Q: What does r2SCAN give for a film of YPt$_{2}$ on F-terminated diamond(111)?
A: The interface energy is -4.39 J/m².

Task: estimate the r2SCAN result for a film of Cu$_{2}$As on germanium(100).
Answer: interface energy 0.05 J/m²

Q: What does r2SCAN give for a film of sodium on cadmium telluride (001)?
A: The interface energy is -2.50 J/m².

Q: What does r2SCAN give for TiNi3 on 4H-SiC(0001)?
A: The interface energy is 1.41 J/m².

Q: What does r2SCAN give for a film of PdZn on diamond(111)?
A: The interface energy is 4.61 J/m².

Q: What does r2SCAN give for a film of platinum silicide on germanium(100)?
A: The interface energy is 0.55 J/m².

Q: What does r2SCAN give for Gd3Si5 on O-terminated diamond(001)?
A: The interface energy is -3.34 J/m².

Task: estimate the r2SCAN result for a film of TiAl$_{2}$ on gallium nitride (10-10).
Answer: interface energy 0.64 J/m²

Task: estimate the r2SCAN result for a film of niobium on 4H-SiC(0001).
Answer: interface energy 0.59 J/m²

Task: estimate the r2SCAN result for a film of TaMoN on germanium(100).
Answer: interface energy 0.76 J/m²

Q: What does r2SCAN give for Hf2Ni on AlSb(001)?
A: The interface energy is 0.23 J/m².

Task: estimate the r2SCAN result for a film of AuPb$_{3}$ on zinc oxide (000-1).
Answer: interface energy 0.72 J/m²